Calculated properties

Be4SiP4 in P6_3mc, (10-10) slab by r²SCAN → surface energy per unit area 0.33 J m-2
Cr4Tc2NiAl2B6 in Cmmm, (111) surface, no spin by GGA-PBEsol → surface energy per unit area 2.64 J m-2
BaSbTe3 in P2_12_12_1, (101) slab by r²SCAN → surface energy per unit area 0.34 J m-2
ThMn2GaSi in I4mm, (001) slab by r²SCAN → surface energy per unit area 1.82 J m-2
LaBiOSeS in P4/nmm, (001) slab by r2SCAN+rVV10 → surface energy per unit area 0.31 J m-2
niobium trisulphide-HP, (201) slab by r2SCAN+rVV10 → surface energy per unit area 0.22 J m-2
NbWMn2 in Fm-3m, (111) slab, no spin by r²SCAN → surface energy per unit area 3.06 J m-2
Nb3Al (triniobium aluminide) in P4_2/n, (130) slab by r²SCAN → surface energy per unit area 2.13 J m-2
LiTa3Ir3AlSn2 in Imm2, (051) surface by r²SCAN (remark: may be polar) → surface energy per unit area 2.22 J m-2
L10 NiPt in P4/mmm, (100) slab by r²SCAN → surface energy per unit area 2.22 J m-2
H-phase Ti2AlC, (0001) slab by r²SCAN → surface energy per unit area 2.16 J m-2
Be4SiN4 in P6_3mc, (21-30) slab by r²SCAN → surface energy per unit area 1.89 J m-2
V9InSn2 in P4/mmm, (101) slab by r²SCAN → surface energy per unit area 1.96 J m-2
SnGeS3 in C2/m, (10-1) slab by r2SCAN+rVV10 → surface energy per unit area 0.15 J m-2
LaTaON2 (lanthanum tantalum oxynitride) in I2_12_12_1, (100) slab by r2SCAN+rVV10 → surface energy per unit area 1.72 J m-2
SrNdCrRuO6 in P2_1, (110) slab by r²SCAN (remark: may be polar) → surface energy per unit area 1.47 J m-2